Simulation summary

r2SCAN+rVV10 predicts that Cl1 Cs3 O1 [#62] has a mean Cs Bader volume of 37.0 Å^3, a mean O Bader volume of 19.1 Å^3 and a mean Cl Bader volume of 36.1 Å^3.
r2SCAN+rVV10 predicts that AmBr2F [Cm] has a mean Am Bader volume of 18.5 Å^3, a mean Br Bader volume of 35.5 Å^3 and a mean F Bader volume of 11.1 Å^3.
r²SCAN predicts that Rh2 Ti1 Zn1 [#123] has a mean Ti Bader volume of 8.9 Å^3, a mean Rh Bader volume of 17.8 Å^3 and a mean Zn Bader volume of 11.3 Å^3.
r²SCAN gives Ce1 Eu1 O1 S2 [#129] a mean Ce Bader volume of 17.9 Å^3, a mean Eu Bader volume of 18.2 Å^3, a mean O Bader volume of 11.5 Å^3 and a mean S Bader volume of 30.3 Å^3.